oxygen vacancy in amorphous indium–tungsten oxide (In:W atomic ratio 14:1) was studied in hybrid DFT (HSE06) (remark: a learned potential made the glass; probably too shallow; leaves out levels buried in the valence band; some of its traps are shallow in r2SCAN, and may ionise in a larger cell), where its standard deviation across sites of the occupied Kohn–Sham defect state energy, in the 0 charge state equals 0.40 eV.